polar orthorhombic ZrO$_{2}$ (space group Pca2_1) with 3.12% of the cations replaced by Ca and 6.25% by Nb, fully relaxed, one Zr$_{29}$Nb$_{2}$CaO$_{64}$ SQS, uniform shift-across (SA) switching path through Pbcm, O passing through the cation planes
functional: r2SCAN+rVV10
remark: not checked against measurements
barrier height for polarization switching: 125.2 meV per formula unit
energy of the polarization-reversed state with respect to the starting state, for a fixed dopant arrangement: -0.4 meV per formula unit
P$_{s}$ = ΔP/2 along the c axis: 66.3 μC cm⁻²

polar orthorhombic (Pca21) Hf0.25Zr0.75O2 with Ti on 6.25% of the cation sites, stress-free, one quasi-random Zr23Hf7Ti2O64 cell, uniform polarization reversal with the polar and spacer layers swapping roles
functional: GGA-PBEsol
remark: not checked against measurements; another path to the same state is lower
barrier height for polarization switching: 80.1 meV per formula unit

wz-GaN:Mg,Sn with 4.17% Mg and 4.17% Sn as percentages of all cation sites, fully relaxed, one Ga$_{44}$Mg$_{2}$Sn$_{2}$N$_{48}$ SQS, uniform switching through the layered hexagonal (P6_3/mmc) structure
functional: HSE06 on r2SCAN+rVV10 geometries
remark: not checked against measurements
barrier height for polarization switching: 452.1 meV per formula unit

wz-ZnO:Na,In with 8.33% Na and 8.33% In as percentages of all cation sites, fully relaxed, one Zn$_{40}$Na$_{4}$In$_{4}$O$_{48}$ SQS, lowest unconstrained polarization switching pathway found for 48 f.u.
functional: HSE06 on r2SCAN+rVV10 geometries
remark: not checked against measurements
barrier height for polarization switching: 49.4 meV per formula unit